Simulation summary

r2SCAN meta-GGA gives monoclinic Bi₂Zr₈S (C2/m) an average Bader volume of Zr of 20.8 Å^3, an average Bader volume of Bi of 32.0 Å^3 and an average Bader volume of S of 22.4 Å^3.
r2SCAN meta-GGA gives monoclinic GaSc₂Ge (P2₁/m) an average Bader volume of Sc of 12.4 Å^3, an average Bader volume of Ga of 25.5 Å^3 and an average Bader volume of Ge of 27.5 Å^3.
r2SCAN+rVV10 gives Y5Te2 (C2/c) an average Bader volume of Y of 26.6 Å^3 and an average Bader volume of Te of 41.0 Å^3.
r2SCAN meta-GGA predicts that hexagonal Sr₃RuC₃N₃ (P6₃/m) has an average Bader volume of Sr of 19.3 Å^3, an average Bader volume of Ru of 29.7 Å^3, an average Bader volume of C of 11.7 Å^3 and an average Bader volume of N of 20.5 Å^3.
r2SCAN+rVV10 gives triclinic C₁₂H₅Cl₅ (P1̄) an average Bader volume of C of 9.9 Å^3, an average Bader volume of H of 6.3 Å^3 and an average Bader volume of Cl of 29.5 Å^3.
r2SCAN meta-GGA predicts that monoclinic Zn₃Au₂Y (C2/m) has an average Bader volume of Y of 15.5 Å^3, an average Bader volume of Au of 25.2 Å^3 and an average Bader volume of Zn of 14.4 Å^3.
r2SCAN meta-GGA gives tetragonal Pt₂IrNi₉ (P4/mmm) an average Bader volume of Ni of 10.2 Å^3, an average Bader volume of Ir of 16.2 Å^3 and an average Bader volume of Pt of 16.7 Å^3.
r2SCAN+U+rVV10 predicts that tetragonal MnCuI₄ (I4̄) has an average Bader volume of Cu of 15.7 Å^3, an average Bader volume of Mn of 16.0 Å^3 and an average Bader volume of I of 44.8 Å^3.
r2SCAN+rVV10 predicts that triclinic C₂₂H₂₀CoN₆O₁₀ (P1̄) has an average Bader volume of Co of 9.4 Å^3, an average Bader volume of C of 8.9 Å^3, an average Bader volume of O of 16.6 Å^3, an average Bader volume of N of 13.7 Å^3 and an average Bader volume of H of 4.4 Å^3.
r2SCAN meta-GGA predicts that rhombohedral Sc₃CeNa₄Se₈ (R3̄m) has an average Bader volume of Na of 9.6 Å^3, an average Bader volume of Ce of 20.1 Å^3, an average Bader volume of Sc of 11.1 Å^3 and an average Bader volume of Se of 37.1 Å^3.
r2SCAN meta-GGA gives orthorhombic NbPSe (Immm) an average Bader volume of Nb of 12.8 Å^3, an average Bader volume of P of 18.2 Å^3 and an average Bader volume of Se of 21.7 Å^3.
r2SCAN+rVV10 predicts that Na3LiAt4 (Cmmm) has an average Bader volume of Na of 10.4 Å^3, an average Bader volume of Li of 4.7 Å^3 and an average Bader volume of At of 59.4 Å^3.
r2SCAN meta-GGA predicts that rhombohedral InCuPdBa (R3m) has an average Bader volume of Ba of 30.5 Å^3, an average Bader volume of Pd of 26.1 Å^3, an average Bader volume of Cu of 20.3 Å^3 and an average Bader volume of In of 26.2 Å^3.
r2SCAN+rVV10 predicts that SrNiSb (C2/m) has an average Bader volume of Sr of 20.6 Å^3, an average Bader volume of Ni of 17.9 Å^3 and an average Bader volume of Sb of 36.7 Å^3.
r2SCAN meta-GGA gives trigonal PbAgCsF₆ (P312) an average Bader volume of Cs of 38.3 Å^3, an average Bader volume of Ag of 21.6 Å^3, an average Bader volume of Pb of 13.2 Å^3 and an average Bader volume of F of 17.5 Å^3.
r2SCAN+rVV10 gives Ca2Sn3Bi3 (P-62m) an average Bader volume of Ca of 15.3 Å^3, an average Bader volume of Sn of 29.3 Å^3 and an average Bader volume of Bi of 40.3 Å^3.
r2SCAN meta-GGA predicts that trigonal Rh₂YCaAs₂ (P3̄m1) has an average Bader volume of Ca of 13.8 Å^3, an average Bader volume of Y of 15.1 Å^3, an average Bader volume of Rh of 23.4 Å^3 and an average Bader volume of As of 23.3 Å^3.
r2SCAN meta-GGA predicts that Sr2Rh4Sn3 (Cmce) has an average Bader volume of Sr of 17.7 Å^3, an average Bader volume of Rh of 22.1 Å^3 and an average Bader volume of Sn of 20.9 Å^3.
r2SCAN+rVV10 gives monoclinic C₁₆H₁₂Cl₄N₂ (P2₁/c) an average Bader volume of C of 9.8 Å^3, an average Bader volume of H of 6.6 Å^3, an average Bader volume of N of 14.0 Å^3 and an average Bader volume of Cl of 28.6 Å^3.
r2SCAN meta-GGA gives orthorhombic Fe₁₄WGe (Cmmm) an average Bader volume of W of 15.2 Å^3, an average Bader volume of Fe of 11.6 Å^3 and an average Bader volume of Ge of 14.7 Å^3.
r2SCAN meta-GGA gives YPtGa3 (I4mm) an average Bader volume of Y of 16.4 Å^3, an average Bader volume of Pt of 26.0 Å^3 and an average Bader volume of Ga of 17.1 Å^3.
r2SCAN meta-GGA gives orthorhombic Ca₃Si₄ (Immm) an average Bader volume of Ca of 14.7 Å^3 and an average Bader volume of Si of 28.0 Å^3.
r2SCAN meta-GGA gives monoclinic Al₉Fe₃Ca (C2/m) an average Bader volume of Ca of 12.9 Å^3, an average Bader volume of Fe of 21.4 Å^3 and an average Bader volume of Al of 13.5 Å^3.
r2SCAN+rVV10 predicts that monoclinic Sn₂Sr₃As₄ (C2/c) has an average Bader volume of Sr of 20.8 Å^3, an average Bader volume of Sn of 24.8 Å^3 and an average Bader volume of As of 39.3 Å^3.
r2SCAN meta-GGA predicts that tetragonal ordered Sr₂Mg₀.₅Zn₀.₅ (P4/mmm) has an average Bader volume of Sr of 32.1 Å^3, an average Bader volume of Mg of 61.5 Å^3 and an average Bader volume of Zn of 51.9 Å^3.
r2SCAN meta-GGA gives monoclinic Al₂Ga₅V₅ (C2/m) an average Bader volume of V of 12.8 Å^3, an average Bader volume of Ga of 17.3 Å^3 and an average Bader volume of Al of 12.5 Å^3.
r2SCAN meta-GGA gives hexagonal Cr₂P (P6̄2m) an average Bader volume of Cr of 10.9 Å^3 and an average Bader volume of P of 17.7 Å^3.
r2SCAN+rVV10 gives 2H-MoSe2 (P63/mmc) an average Bader volume of Mo of 13.8 Å^3 and an average Bader volume of Se of 24.4 Å^3.
r2SCAN meta-GGA predicts that orthorhombic PtIr₂La₅ (Cmcm) has an average Bader volume of La of 31.6 Å^3, an average Bader volume of Ir of 38.3 Å^3 and an average Bader volume of Pt of 40.7 Å^3.
r2SCAN+rVV10 gives Cs2CuBr7 (I4/mmm) an average Bader volume of Cs of 40.4 Å^3, an average Bader volume of Cu of 11.5 Å^3 and an average Bader volume of Br of 35.1 Å^3.
r2SCAN meta-GGA predicts that SrPt2Sb2 (P4/nmm) has an average Bader volume of Sr of 19.2 Å^3, an average Bader volume of Pt of 25.7 Å^3 and an average Bader volume of Sb of 23.2 Å^3.
r2SCAN meta-GGA predicts that Au6Ga2Ge (C2/m) has an average Bader volume of Au of 20.5 Å^3, an average Bader volume of Ga of 13.2 Å^3 and an average Bader volume of Ge of 15.1 Å^3.